First-principles data

When RuVO4 (Cmmm) is calculated with SevenNet-l3i5 (machine-learned potential), the lowest zone-center optical phonon frequency (negative if imaginary) is 102.1 cm^-1.
We ran SevenNet-l3i5 (machine-learned potential) on ScInGa2O6 (R3) and found that its lowest zone-center optical phonon frequency (negative if imaginary) is 139.4 cm^-1.
When MnFeB8 (P2/m) is calculated with PET-OMat-S (machine-learned potential), the lowest zone-center optical phonon frequency (negative if imaginary) is 265.0 cm^-1.
We ran DFT (PBEsol) on TaW (Cmmm, orthorhombic) and found that its lowest zone-center optical phonon frequency (negative if imaginary) is 141.4 cm^-1.
When AuBiIn₂ (F4̄3m, cubic) is calculated with DFT (PBE), the lowest zone-center optical phonon frequency (negative if imaginary) is 38.05 cm^-1.
When HfN₃Ti₂ (P3̄m1, trigonal) is calculated with PET-MAD-S 1.6 (machine-learned potential), the lowest zone-center optical phonon frequency (negative if imaginary) is 78.58 cm^-1.
When GePdPtSi (Pmc2₁, orthorhombic) is calculated with MACE-MPA-0 (machine-learned potential), the lowest zone-center optical phonon frequency (negative if imaginary) is 51.65 cm^-1.
When Mo₄TaTi (Amm2, orthorhombic) is calculated with PET-OMat-S (machine-learned potential), the lowest zone-center optical phonon frequency (negative if imaginary) is 123.7 cm^-1.